Computed values

Compound	Symmetry	Case	Method	Remark	Result
Al(CH2CHCH2)Cl2 on the Al-terminated (10-11) surface of Ni2Al3	-	-	detailed balance with unit sticking on RPBE//rev-vdW-DF2	the same calculation in rev-vdW-DF2 missed its lab check on binding energies	log10 of the desorption rate constant in s⁻¹ (200 °C) 2.6; log10 of the desorption rate constant in s⁻¹ (300 °C) 5.5; log10 of the desorption rate constant in s⁻¹ (400 °C) 7.5
H2O* dissociation to OH* + H* on CH2CHCH2/Rh(111) with 3.0 CH2CHCH2 species/nm²	-	slab cell with a surface area of 1.01 nm²	rev-vdW-DF2	this method missed its lab check on clean surfaces' barriers	activation barrier from the adsorbed reactant 0.71 eV; reverse activation barrier from the separately adsorbed products 0.82 eV; energy of the transition state relative to the gas-phase reactant 0.37 eV
α-quartz silica	P3221	pair made of an O vacancy and substitutional Mg on the Si site (VO–MgSi), net magnetization 0 μB (q = 0), 1 μB (q = -1), metastable geometry for q = 0	HISS + one-dimensional multiphonon theory with HSE06 coupling	it has rearranged away from the named sites; one vibration describes it poorly; from an extrapolated curve; depends on where the coupling is taken; such values missed their lab check badly, and real capture can be far faster	direct multiphonon capture cross-section at 300 K (electron capture at charge 0) 8.4e-15 cm²
aqueous reaction Si(CH3)2(OSiH3)(CH=CH2) + H3PO4 → Si(CH3)2(CH=CH2)(OP(O)(OH)2) + SiH3(OH)	-	1 M in pure H2O, no dissociation, no explicit solvent waters	PBE0-D3(BJ)/SMD//B3LYP-D4	checked against only a few measurements	Gibbs energy of reaction at 25 °C -0.4 kJ/mol
organosilicate glass (SiCOH) with CH3/Si = 1/3 (Si30C10O55H30 model)	-	reaction Si-CH3 + HBr → Si-Br + CH4 of one molecule with one Si-CH3 bond, for one 1.84 Å Si–C bond selected for low product energy, attacked Si coordinated by 3 O and 1 C, leaving C by 3 H and 1 Si, at 111°, 111° and 111° to the breaking bond	r2SCAN+rVV10	this method missed its lab check on reaction energies; the glass is a bond-switching model	free energy of reaction (each gas at 1 bar, with the by-product removed to the gas, 25 °C) -0.89 eV; free energy of reaction (each gas at 1 bar, with the by-product removed to the gas, 400 °C) -0.85 eV; free energy of reaction (each gas at 1 bar, with the by-product removed to the gas, 900 °C) -0.76 eV
pristine (010) facet of β-phase Ga2O3	-	Si atom (in H5Si2; bonded to 3 H and Si) of reacted Si2H6 (split into H5Si2 (on O) and H (on Ga)), adsorption density 0.73 nm⁻²	r2SCAN on r2SCAN+rVV10 geometries	the surface is metastable, as it has a lower form; other products may be lower	Bader charge of Si (ground state) 1.76 e; Bader charge of Si (with the core hole, counting its charge) 0.83 e; adsorbate's gain of Bader electrons with the core hole (which overstates the charge transfer) 0.24
fluorinated w-ZnO(10-10), 11.9 F nm⁻²	-	C atom (in C5H7O2; bonded to O and 2 C; one of 2 alike) of reacted acetylacetone (enol) (split into C5H7O2 (on Zn) and H (on O)), adsorption density 0.75 nm⁻²	HSE06 ΔSCF on r2SCAN+rVV10 geometries	not checked against measurements; the surface is metastable, as it has a lower form; other products may be lower	core-level C 1s binding-energy shift (relative to C bonded to O and 2 C in gaseous Hacac, C-O 1.25 Å, C-C 1.43 to 1.50 Å) 0.39 eV
aluminum nitride	-	pair made of a N vacancy and substitutional Ca on the Al site (VN–CaAl), charge +1, spin 1/2, about Cs symmetry, nucleus: N with 4 Al at 1.82 to 1.90 Å, 1.82 Å from the atom with the most spin, mean of 2 alike	HSE	-	principal ¹⁴N hyperfine value (smallest in size) 4.81 MHz; principal ¹⁴N hyperfine value (middle in size) 4.85 MHz; principal ¹⁴N hyperfine value (largest in size) 9.83 MHz; core-polarization part of the isotropic ¹⁴N hyperfine coupling -1.46 MHz